Computed values

monoclinic Al₂InAs₃ (Cc, #9) / DFT (r2SCAN) / a-axis length 7.112 angstrom / b 12.35 angstrom / cell parameter along the c axis 7.108 angstrom
tetragonal Al₃ZnCo₂ (P4/mmm, #123) / TASK / magnetization M 0.2 μB/atom
monoclinic NiPt₂Fe₃ (C2/m, #12), (100) surface, 12.8 Å slab / HSE12s / vacuum work function 4.6 eV
MgNiIn (Pnma), (010) surface, 10.7 Å film / HSE03 / computed Eg 0.0 eV
trigonal GaZn₂Sc₃ (P3̄m1, #164), (112̄0) surface, 7.0 Å slab / DFT (r2SCAN) / vacuum work function 4.0 eV
cubic TiNaCs₂Br₆ (Fm3̄m, #225), (110) surface, 11.5 Å slab / DFT (PBEsol) / average DOS within approximately ±0.2 eV of the Fermi level 0.613 states/eV per atom / near-EF spin polarization 100 % / largest atomic spin magnetic moment 1.062 μ_B
monoclinic Sn₂Ge₃Se₄Te (Cm, #8), neutral vacant tin site (VSn) (next to 5 Se and 1 Te), periodic cell with 30 atoms / hybrid DFT (HSE06) / computed widest gap in the density of states around EF 0.369 eV / computed HOMO-LUMO energy gap ΔEHL 0.000 eV
hexagonal ZnAuRh₂Ba₄ (P6̄m2, #187), (112̄0) surface, 4.5 Å slab / DFT (PBEsol) / vacuum work function 2.6 eV
ReBe₂, film with its surfaces parallel to the (101̄0) planes, thickness of about 11 Å, with substitution of the outermost Be by Zn / DFT (PBEsol) / average DOS within approximately ±0.2 eV of the Fermi level 0.473 states/eV per atom
cubic AlCuIrTi (F4̄3m, #216), nickel on the iridium site (NiIr), 1/8 substitution / DFT (r2SCAN) / energy of substitution 0.9 eV
orthorhombic SbAsS₃ (Pnma, #62), bismuth on the antimony site (BiSb), 1/8 substitution / r2SCAN+D3(BJ) (remark: doubtful: the cells may differ in a second way, such as a distortion that only some of them made, so their differences needn't come from the stated change) / a-axis length 11.31 angstrom / b 3.739 angstrom / cell parameter along the c axis 11.23 angstrom / relative change in volume per atom 0.850 %
cubic AlIrTaLi (F4̄3m, #216), (110) surface, 6.5 Å slab / hybrid DFT (HSE06) (remark: doubtful: it includes the strain energy of another functional's geometry) / surface energy γ 2.6 J/m2
GaAgSc, film with its surfaces parallel to the (100) planes, t_film ≈ 9 Å, surface ∥ parent {11-20}_hex / HSE03 / computed Eg 0.0 eV
cubic CuPt₇ (Fm3̄m, #225), lead on the platinum site (PbPt) (next to 2 Cu and 10 Pt), with 14.3% lead / DFT (r2SCAN) / a-axis length 7.968 angstrom / average bond length at the dopant site (12 nearest neighbors) 2.817 angstrom / relative change in volume per atom 6.276 %
orthorhombic Al₃AgTi₂ (Cmmm, #65) / PET-OMat-S (machine-learned potential) / K0 104 GPa
RhP3 (Im-3), Fe substituting for Rh, 1 in 8 / DFT (PBEsol) / energy of substitution 0.4 eV